Computed values

| formula | space group | case | functional | average nearest-neighbor distance [Å] | slab thickness between the outermost nuclei [Å] | shortest interatomic distance [Å] |
|---|---|---|---|---|---|---|
| rock-salt ZnO (110) surface | Fm-3m, no. 225 | 9.1 Å film | DFT-PBEsol | 2.042 | 7.438 | 2.019 |
| hcp Cu | P63/mmc | (11-20) surface, 3.8 Å film | DFT-PBE | 2.480 | 2.450 | 2.450 |